* B20 RuGe (P2<sub>1</sub>3): HSE06 lattice thermal conductivity (LTC) along the highest-LTC direction, HSE06-BTE, 300 K 11.70 W/(m K)
* Ga<sub>4</sub>BaO<sub>7</sub> (C2/c), temperature: 300: HSE06 lattice thermal conductivity (LTC) along the highest-LTC direction, HSE06-BTE, 300 K 6.71 W/(m K), average isotopically pure lattice thermal conductivity at room temperature (BTE, HSE06) 5.11 W/(m K), proportion of heat-carrying phonon scattering due to 4-phonon interactions at room temperature (Peierls-Boltzmann equation, HSE06 hybrid functional) 9.4 %, phonon MFP at 50% of cumulative κ<sub>L</sub> at room temperature from the HSE06 Boltzmann transport equation 58.8 nm, a-axis lattice thermal conductivity at room temperature (BTE, HSE06) 4.37 W/(m K), κ<sub>ph</sub>,b (300 K, HSE06 BTE) 4.22 W/(m K)
* chalcopyrite SnMgP<sub>2</sub>: HSE06 lattice thermal conductivity (LTC) along the highest-LTC direction, HSE06-BTE, 300 K 22.42 W/(m K)
* GaScO<sub>3</sub> (P6<sub>3</sub>cm), temperature: 300: HSE06 lattice thermal conductivity (LTC) along the highest-LTC direction, HSE06-BTE, 300 K 12.09 W/(m K), average isotopically pure lattice thermal conductivity at room temperature (BTE, HSE06) 12.08 W/(m K), proportion of heat-carrying phonon scattering due to 4-phonon interactions at room temperature (Peierls-Boltzmann equation, HSE06 hybrid functional) 3.8 %, phonon MFP at 50% of cumulative κ<sub>L</sub> at room temperature from the HSE06 Boltzmann transport equation 52.9 nm, a-axis lattice thermal conductivity at room temperature (BTE, HSE06) 11.75 W/(m K), κ<sub>ph</sub>,b (300 K, HSE06 BTE) 11.75 W/(m K)
* NbLi<sub>3</sub>S<sub>4</sub> (P-43m), temperature: 300: HSE06 lattice thermal conductivity (LTC) along the highest-LTC direction, HSE06-BTE, 300 K 2.15 W/(m K), average isotopically pure lattice thermal conductivity at room temperature (BTE, HSE06) 2.15 W/(m K), proportion of heat-carrying phonon scattering due to 4-phonon interactions at room temperature (Peierls-Boltzmann equation, HSE06 hybrid functional) 32.8 %, phonon MFP at 50% of cumulative κ<sub>L</sub> at room temperature from the HSE06 Boltzmann transport equation 24.0 nm, a-axis lattice thermal conductivity at room temperature (BTE, HSE06) 2.15 W/(m K), κ<sub>ph</sub>,b (300 K, HSE06 BTE) 2.15 W/(m K)
* TiSe<sub>2</sub>O<sub>6</sub> (P2<sub>1</sub>/c), temperature: 300, grain: 50: HSE06 lattice thermal conductivity (LTC) along the highest-LTC direction, HSE06-BTE, 300 K 3.28 W/(m K), average isotopically pure lattice thermal conductivity at room temperature (BTE, HSE06) 2.65 W/(m K), proportion of heat-carrying phonon scattering due to 4-phonon interactions at room temperature (Peierls-Boltzmann equation, HSE06 hybrid functional) 22.2 %, phonon MFP at 50% of cumulative κ<sub>L</sub> at room temperature from the HSE06 Boltzmann transport equation 10.5 nm, a-axis lattice thermal conductivity at room temperature (BTE, HSE06) 3.27 W/(m K), κ<sub>ph</sub>,b (300 K, HSE06 BTE) 2.19 W/(m K)
* AlScO<sub>3</sub> (R-3): HSE06 lattice thermal conductivity (LTC) along the highest-LTC direction, HSE06-BTE, 300 K 15.55 W/(m K)
* pyrochlore Sn<sub>2</sub>La<sub>2</sub>O<sub>7</sub>: HSE06 lattice thermal conductivity (LTC) along the highest-LTC direction, HSE06-BTE, 300 K 6.54 W/(m K)
* InGd<sub>3</sub>O<sub>6</sub> (R-3), temperature: 300: HSE06 (remark: without scattering by spins) lattice thermal conductivity (LTC) along the highest-LTC direction, HSE06-BTE, 300 K 10.58 W/(m K), average isotopically pure lattice thermal conductivity at room temperature (BTE, HSE06) 10.24 W/(m K), a-axis lattice thermal conductivity at room temperature (BTE, HSE06) 10.58 W/(m K), κ<sub>ph</sub>,b (300 K, HSE06 BTE) 10.58 W/(m K), phonon thermal conductivity along c at room temperature from Boltzmann transport calculations with the HSE06 hybrid functional 9.40 W/(m K)
* InMg<sub>2</sub>AsN<sub>4</sub> (Pmn2<sub>1</sub>): HSE06 lattice thermal conductivity (LTC) along the highest-LTC direction, HSE06-BTE, 300 K 43.29 W/(m K)
* ordered Mg<sub>2</sub>Ge<sub>0.5</sub>Si<sub>0.5</sub> (R-3m): HSE06 lattice thermal conductivity (LTC) along the highest-LTC direction, HSE06-BTE, 300 K 6.80 W/(m K), Δκ<sub>L</sub>/κ<sub>L</sub> from natural to isotopically pure composition (HSE06, 300 K) 4.42 %
* MoLuO<sub>4</sub> (C2/c), temperature: 300: HSE06 (remark: without scattering by spins) lattice thermal conductivity (LTC) along the highest-LTC direction, HSE06-BTE, 300 K 6.07 W/(m K), average isotopically pure lattice thermal conductivity at room temperature (BTE, HSE06) 5.40 W/(m K), a-axis lattice thermal conductivity at room temperature (BTE, HSE06) 6.05 W/(m K), κ<sub>ph</sub>,b (300 K, HSE06 BTE) 4.37 W/(m K), phonon thermal conductivity along c at room temperature from Boltzmann transport calculations with the HSE06 hybrid functional 5.94 W/(m K)